Calculated properties

## clean (100)-oriented TiN surface, RuO4 adsorbed on a full inhibitor layer of butylphosphonic acid (bound by BuPO3H2 → PC4H10O3* + ½ H2; 5.6 per nm²), less one molecule per cell,, 1.78 nm² cell
r2SCAN+rVV10 results
remark: its electronic state is in doubt; the adsorbed precursor is ionized, so this holds only at about one per cell
shortest distance from the molecule's O to an inhibitor's H: 1.49 Å
height of the precursor's Ru above the undisturbed layer's top heavy atom: -1.0 Å
net Bader charge of the adsorbed molecule: -0.87 e